{"compound": "ScGe₂GaTe₅", "space_group": "P3m1", "method": "rev-vdW-DF2", "density of states within about 0.2 eV of the Fermi energy [states/eV per atom]": 0.393}